Simulation summary

We ran DFT (PBEsol) on Si2CO6 in C222 (external pressure of 7.5 GPa) and found that its longest Si–X distance (X = first-shell neighbor) is 1.600 Å and its relative volume change is -4.367 %.
We ran DFT (PBEsol) on zirconium silicate (ZrSiO4) in Cmmm (external pressure of 3 GPa) and found that its longest Si–X distance (X = first-shell neighbor) is 1.878 Å and its relative volume change is -1.186 %.